Q: What does RPBE on r2SCAN geometries give for the recoil ejection of Hf from the surface of fluorinated monoclinic HfO2(001) with 7.6 bridging F per nm² (kick 25° from the outward normal at a random open azimuth to the Hf atom, which has 4 Hf-O and 2 Hf-F bonds to the surface and lies 1.13 Å below the highest atom, 1.06 nm² cell at 0 K) (remark: not checked against measurements)?
A: The energy to remove a neutral Hf atom to infinity without relaxation is 22.88 eV.